DFT results

Interstitial O in β-Ga2O3 (space group C2/m) (charge 0, on the O site with 3 Ga at 1.84 to 1.94 Å) was studied in r2SCAN (remark: such values missed their lab check), where its initial-state ΔBE(O 1s) vs. defect-free crystal (single atom at r = 0.0 Å from defect center) equals 0.86 eV, its initial-state ΔBE(O 1s) vs. defect-free crystal (single atom at r = 1.4 Å from defect center) equals 1.73 eV, its oxygen 1s initial-state core-level shift (CLS) in binding energy with respect to the pristine crystal, for the one atom with the lower value among 2 inequivalent types 2.5 Å from the center of the defect equals -0.30 eV, its initial-state O 1s core-level binding energy shift relative to the pristine crystal for an atom 2.5 Å from the defect center (higher value of 2 inequivalent site types at that distance) equals -0.21 eV, its initial-state ΔBE(O 1s) vs. defect-free crystal (single atom at r = 2.6 Å from defect center) equals -0.15 eV and its initial-state ΔBE(O 1s) vs. defect-free crystal (single atom at r = 2.9 Å from defect center) equals 0.25 eV.

An In atom (bonded to 6 O; 3.24 Å from the defect) at an O vacancy holding one H (charge -1; as H on metal; the missing O was bonded to 1 Ga and 2 Zn; nearest metals Zn at 1.6 Å, Zn at 1.9 Å, Ga at 2.0 Å, Zn at 2.9 Å and Ga at 3.3 Å) in amorphous In-Ga-Zn oxide (In:Ga:Zn = 1:1:2) was studied in r2SCAN (remark: not checked against measurements; a learned potential made the glass; it may ionize in a larger cell; metals trap two of the electrons, and in HSE06 such forms are almost never as stable as charge +1; without the cell's charged background, about 0.2 eV higher per unit of positive charge; with the core hole its sign may differ), where its initial-state In 1s binding energy relative to the average for indium in the defect-free film equals -0.04 eV and its initial-state In 1s core-level shift (CLS) from the same atom's binding energy in the pristine structure equals 0.02 eV.